Computed values

Formula & System & Method & Remark & Energy of mixing from V2Cl3Br3 and V2F3Br3 as such sheets [meV/atom] \\
\hline
V2ClF2Br3 & freestanding sheet & r2SCAN+rVV10 & doubtful: the cell and its end members may not have kept one structure & -33.11 \\